{"formula": "Rb4KNaAu2O2", "sg": "P4/mmm", "case": "1 + 1 superlattice", "xc": "DFT-PBEsol", "density [g/cm³]": 4.657, "mean distance to the nearest neighbour [Å]": 2.769, "lattice constant a [Å]": 5.552, "lattice constant c [Å]": 9.601, "mean distance from K to its 2 nearest neighbours [Å]": 2.579, "mean distance from Na to its 2 nearest neighbours [Å]": 2.222}
{"formula": "MoS2Se2Ta", "sg": "P-6m2, #187", "case": "2 + 2 superlattice", "xc": "PBE+D3(BJ)", "density [g/cm³]": 7.183, "mean distance to the nearest neighbour [Å]": 2.500, "lattice constant a [Å]": 3.285, "lattice constant c [Å]": 12.35, "mean distance from S to its 3 nearest neighbours [Å]": 2.432, "mean distance from Se to its 3 nearest neighbours [Å]": 2.569}
{"formula": "YNiO3", "sg": "P63/mmc", "xc": "DFT (LDA)", "density [g/cm³]": 5.704, "mean distance to the nearest neighbour [Å]": 1.916, "lattice constant a [Å]": 3.459, "lattice constant c [Å]": 10.99, "mean distance from Ni to its 5 nearest neighbours [Å]": 1.914}
{"formula": "C2Cr2NbRu", "sg": "P4mm, #99", "xc": "DFT-PBE", "density [g/cm³]": 7.909, "mean distance to the nearest neighbour [Å]": 1.980, "lattice constant a [Å]": 3.088, "lattice constant c [Å]": 7.087, "mean distance from C to its nearest neighbour [Å]": 1.895}
{"formula": "CoHfPZr", "sg": "P-1, #2", "case": "2 + 2 superlattice", "xc": "DFT-PBE", "density [g/cm³]": 9.085, "mean distance to the nearest neighbour [Å]": 2.473, "lattice constant a [Å]": 5.220, "lattice constant b [Å]": 7.236, "lattice constant c [Å]": 7.406, "mean distance from Zr to its 7 nearest neighbours [Å]": 2.741}
{"formula": "Ga4AsPSb2", "sg": "P-4m2", "case": "1 + 1 superlattice", "xc": "DFT-PBE", "density [g/cm³]": 5.016, "mean distance to the nearest neighbour [Å]": 2.531, "lattice constant a [Å]": 4.189, "lattice constant c [Å]": 11.85, "mean distance from P to its 4 nearest neighbours [Å]": 2.465, "mean distance from As to its 4 nearest neighbours [Å]": 2.522}
{"formula": "HfTiNbN3", "sg": "P3m1", "xc": "DFT-PBEsol", "density [g/cm³]": 9.603, "mean distance to the nearest neighbour [Å]": 2.164, "lattice constant a [Å]": 3.092, "lattice constant c [Å]": 7.545, "mean distance from Hf to its 6 nearest neighbours [Å]": 2.206}
{"formula": "GeSiW", "sg": "I4mm, #107", "xc": "DFT-PBE", "density [g/cm³]": 10.82, "mean distance to the nearest neighbour [Å]": 2.650, "lattice constant a [Å]": 3.287, "lattice constant c [Å]": 8.086, "mean distance from W to its 10 nearest neighbours [Å]": 2.684}
{"formula": "FeCoPtNi", "sg": "Pmmm", "xc": "DFT-PBEsol", "density [g/cm³]": 12.84, "mean distance to the nearest neighbour [Å]": 2.543, "lattice constant a [Å]": 3.583, "lattice constant b [Å]": 3.609, "lattice constant c [Å]": 3.685, "mean distance from Pt to its 12 nearest neighbours [Å]": 2.564}
{"formula": "AlGaN2", "sg": "P-4m2, #115", "case": "2 + 2 superlattice", "xc": "DFT-r2SCAN", "density [g/cm³]": 4.753, "mean distance to the nearest neighbour [Å]": 1.912, "lattice constant a [Å]": 3.138, "lattice constant c [Å]": 8.850, "mean distance from Al to its 4 nearest neighbours [Å]": 1.897, "mean distance from Ga to its 4 nearest neighbours [Å]": 1.943}
{"formula": "TaWCN", "sg": "P3m1", "xc": "DFT-PBE", "density [g/cm³]": 14.97, "mean distance to the nearest neighbour [Å]": 2.216, "lattice constant a [Å]": 2.929, "lattice constant c [Å]": 5.837, "mean distance from W to its 6 nearest neighbours [Å]": 2.218}
{"formula": "TaWSi2C4", "sg": "I-4", "case": "1 + 1 superlattice", "xc": "DFT-PBEsol", "density [g/cm³]": 8.238, "mean distance to the nearest neighbour [Å]": 1.936, "lattice constant a [Å]": 4.649, "lattice constant c [Å]": 8.748, "mean distance from W to its 4 nearest neighbours [Å]": 2.030, "mean distance from Ta to its 4 nearest neighbours [Å]": 2.092}
{"formula": "O8SiSnZr2", "sg": "I-4m2, #119", "xc": "DFT-r2SCAN", "density [g/cm³]": 5.209, "mean distance to the nearest neighbour [Å]": 1.840, "lattice constant a [Å]": 6.748, "lattice constant c [Å]": 6.402, "mean distance from Zr to its 4 nearest neighbours [Å]": 2.139}
{"formula": "HfZrCN", "sg": "Pm", "case": "2 + 2 superlattice", "xc": "DFT-PBEsol", "density [g/cm³]": 10.18, "mean distance to the nearest neighbour [Å]": 2.263, "lattice constant a [Å]": 5.628, "lattice constant b [Å]": 3.246, "lattice constant c [Å]": 10.73, "β of the conventional cell [°]": 100.1}
{"formula": "CdHgO2", "sg": "P4/nmm", "case": "2 + 2 superlattice", "xc": "DFT-PBEsol", "density [g/cm³]": 10.58, "mean distance to the nearest neighbour [Å]": 2.348, "lattice constant a [Å]": 3.343, "lattice constant c [Å]": 9.692, "mean distance from Cd to its 6 nearest neighbours [Å]": 2.362, "mean distance from Hg to its 6 nearest neighbours [Å]": 2.406}
{"formula": "Cu2OS", "sg": "P-4m2, #115", "xc": "DFT-PBEsol", "density [g/cm³]": 5.342, "mean distance to the nearest neighbour [Å]": 2.036, "lattice constant a [Å]": 3.117, "lattice constant c [Å]": 5.605, "mean distance from S to its 4 nearest neighbours [Å]": 2.230}
{"formula": "Cd2SSe", "sg": "P-4m2, #115", "xc": "DFT-PBEsol", "density [g/cm³]": 5.266, "mean distance to the nearest neighbour [Å]": 2.561, "lattice constant a [Å]": 4.217, "lattice constant c [Å]": 5.956, "mean distance from Se to its 4 nearest neighbours [Å]": 2.624}
{"formula": "Hf2S2SeTe", "sg": "P3m1, #156", "case": "3 + 3 superlattice", "xc": "PBE+D3(BJ)", "density [g/cm³]": 7.257, "mean distance to the nearest neighbour [Å]": 2.613, "lattice constant a [Å]": 3.690, "lattice constant c [Å]": 36.55, "mean distance from Se to its 3 nearest neighbours [Å]": 2.675, "mean distance from Te to its 3 nearest neighbours [Å]": 2.876}
{"formula": "Hf2Li4TaV", "sg": "Pmm2, #25", "case": "1 + 1 superlattice", "xc": "DFT-PBEsol", "density [g/cm³]": 7.238, "mean distance to the nearest neighbour [Å]": 2.713, "lattice constant a [Å]": 2.799, "lattice constant b [Å]": 10.55, "lattice constant c [Å]": 4.788, "mean distance from Ta to its 12 nearest neighbours [Å]": 2.942}
{"formula": "CdHgSe2", "sg": "P3m1, #156", "case": "3 + 3 superlattice", "xc": "DFT-PBEsol", "density [g/cm³]": 6.845, "mean distance to the nearest neighbour [Å]": 2.645, "lattice constant a [Å]": 4.322, "lattice constant c [Å]": 21.19, "mean distance from Cd to its 4 nearest neighbours [Å]": 2.637, "mean distance from Hg to its 4 nearest neighbours [Å]": 2.657}
{"formula": "Cu3Ir2Ni3", "sg": "P2/c, #13", "case": "2 + 2 superlattice", "xc": "DFT-PBE", "density [g/cm³]": 12.51, "mean distance to the nearest neighbour [Å]": 2.522, "lattice constant a [Å]": 8.439, "lattice constant b [Å]": 5.281, "lattice constant c [Å]": 4.551, "β of the conventional cell [°]": 100.5}
{"formula": "MoS3SeW", "sg": "P3m1, #156", "case": "2 + 2 superlattice", "xc": "PBE+D3(BJ)", "density [g/cm³]": 7.028, "mean distance to the nearest neighbour [Å]": 2.426, "lattice constant a [Å]": 3.182, "lattice constant c [Å]": 24.52, "mean distance from Mo to its 6 nearest neighbours [Å]": 2.432, "mean distance from W to its 6 nearest neighbours [Å]": 2.440}
{"formula": "FeMnSi4W2", "sg": "Pmm2, #25", "case": "1 + 1 superlattice", "xc": "DFT-PBEsol", "density [g/cm³]": 9.421, "mean distance to the nearest neighbour [Å]": 2.395, "lattice constant a [Å]": 3.062, "lattice constant b [Å]": 3.930, "lattice constant c [Å]": 8.652, "mean distance from Mn to its 7 nearest neighbours [Å]": 2.482}
{"formula": "HfZrV4", "sg": "F-43m", "case": "1 + 1 superlattice", "xc": "DFT-r2SCAN", "density [g/cm³]": 8.048, "mean distance to the nearest neighbour [Å]": 2.733, "lattice constant a [Å]": 7.311, "mean distance from Zr to its 16 nearest neighbours [Å]": 3.065, "mean distance from Hf to its 16 nearest neighbours [Å]": 3.065}